GeSi2N4 (space group Cc, no. 9), neutral vacant N site (Va_N) (site 2 of 4), 28-atom supercell by r²SCAN => net spin moment of the cell 1 μB, largest spin moment on one atom 0.252 μB
LiNaClBr (space group R3m, no. 160), neutral vacant Li site (Va_Li), 28 atoms per supercell, pure elements as reference by PBE => formation energy 4.09 eV